formula	system	method	remark	transition-state level, with the zero of energy at the separated reactants [eV]	E_TS − E_IS, with the adsorbed state as initial state (IS) [eV]	inhibitor-induced shift in transition-state energy (inhibited minus uninhibited surface, each at its best site) [eV]
a-Si3N4 with 4.3 NH2/nm² and 4.3 NH/nm²	reaction N-H* + HfCp(NMe2)3 → N-Hf(C5H5)(NMe2)2* + HNMe2 (HfCp(NMe2)3 = (cyclopentadienyl)tris(dimethylamido)hafnium) at a full inhibitor layer of octylphosphonic acid (bound by OctPO3H2 + NH2* → PC8H18O3* + NH3; 4.3 per nm²), less one molecule per cell,, 1.16 nm² cell	optB88-vdW//r²SCAN+rVV10	not checked against measurements; from a constrained structure, not a true saddle; its edge-sharing tetrahedra may be unusually reactive; one patch of a glass that a learned potential made; the reference layer relaxed to a lower form; the slab has a lower form	5.69	6.66	6.30